First-principles data

| Compound | System | Theory | Voronoi atomic spin population ρ [electrons] |
|---|---|---|---|
| diamond cubic Si | Y at an interstitial site (Y_i), charge +2, spin 1/2, about C3v symmetry, nucleus: Si with 4 Si at 2.33 to 2.54 Å and 1 Y at 2.87 Å, 2.87 Å from the atom with the most spin, mean of 3 alike | r²SCAN on HSE06 geometries | 0.078 |